[r²SCAN] NiV5 (Cmmm), P = 1.5 GPa: lowest optical-branch frequency at the BZ center (negative for an imaginary mode) = 144.8 cm^-1
[DD-PBE0] AlSiS (R-3m): computed band gap Eg = 1.6 eV
[SCAN] HfLa2SrO6 (R3): computed smallest valence-to-conduction band gap at the same k-point = 4.976 eV
[PBEsol] HgCd2MgS4 (Pm), [001] axis strained uniaxially by -1.2%: ΔE vs. the undeformed cell = 0.510 meV/atom, uniaxial stress (tension positive) = -0.553 GPa
[BLYP] W4Si3Ge5 (Imm2): DOS within ~0.4 eV of EF = 0.217 states/eV per atom
[r²SCAN] AlPdCaSi2 (I-4m2): lattice parameter a = 4.082 Å, c lattice constant = 10.53 Å, theoretical density = 4.347 g/cm^3, mean NN distance = 2.566 Å
[HISS] ZnPtC4N4 (P42/mcm) (remark: without LO-TO splitting): highest Γ-point phonon frequency = 2407 cm^-1
[HSE06] Pb2Sb2O4BrCl (Amm2), +1.6% axial strain along [001] at fixed cross-section: computed band gap Eg = 2.9 eV